DFT results

Q: What does r2SCAN+SOC give for orthorhombic ZnSiSbAs [I2$_{1}$2$_{1}$2$_{1}$]?
A: The formation energy is -0.12 eV/atom.

Task: estimate the vdW-DF2 result for trigonal Co$_{2}$Fe$_{7}$ [P-3m1] (remark: doubtful: it includes the strain energy of another functional's geometry).
Answer: formation energy -0.03 eV/atom

Task: estimate the r2SCAN result for monoclinic HgCdSeTe [Cm].
Answer: formation energy -0.42 eV/atom

Task: estimate the HSE06 result for tetragonal ZnPd$_{4}$Sc$_{5}$ [P4/mmm] (remark: doubtful: it includes the strain energy of another functional's geometry).
Answer: formation energy -0.92 eV/atom